Calculated properties

* 4H-SiC in P63mc, carbon vacancy complexed with hydrogen at an interstitial site, 4H polytype, charge 0, spin 1/2, on the quasi-cubic site of C, about Cs symmetry, nucleus: C with 4 Si at 1.88 to 1.91 Å, 4.82 Å from the atom with the most spin: PBEsol on HSE06 geometries isotropic ¹³C hyperfine coupling a 25.0 MHz, axial ¹³C hyperfine coupling b (A∥ = a + 2b) 3.53 MHz, net spin on the atom (in its Voronoi cell) 0.043 electrons
* C in Fd-3m, substitutional oxygen dopant, charge +1, spin 1/2, about C3v symmetry, nucleus: C with 3 C at 1.48 Å, with the most spin: DD-PBE0 on HSE06 geometries isotropic ¹³C hyperfine coupling a 135 MHz, axial ¹³C hyperfine coupling b (A∥ = a + 2b) 77.6 MHz, net spin on the atom (in its Voronoi cell) 0.658 electrons